{"formula": "Cs4As2S5", "sg": "Cm", "xc": "r2SCAN with spin–orbit coupling", "valence spin splitting [meV]": 3, "conduction spin splitting [meV]": 26}
{"formula": "C4H4N6O2", "sg": "P21/c", "xc": "r2SCAN with spin–orbit coupling", "valence spin splitting [meV]": 0.00, "valence spin splitting coefficient α [eV Å]": 0.00, "conduction spin splitting [meV]": 0.00, "conduction spin splitting coefficient α [eV Å]": 0.00}
{"formula": "In2CuAgTe2Se2", "sg": "C2, No. 5", "xc": "r2SCAN with spin–orbit coupling", "valence spin splitting [meV]": 0.00, "valence spin splitting coefficient α [eV Å]": 0.52, "conduction spin splitting [meV]": 0.00, "conduction spin splitting coefficient α [eV Å]": 0.54}
{"formula": "SbO5P", "sg": "Fddd, No. 70", "xc": "r2SCAN with spin–orbit coupling", "valence spin splitting [meV]": 0.00, "valence spin splitting coefficient α [eV Å]": 0.00, "conduction spin splitting [meV]": 0.00, "conduction spin splitting coefficient α [eV Å]": 0.00}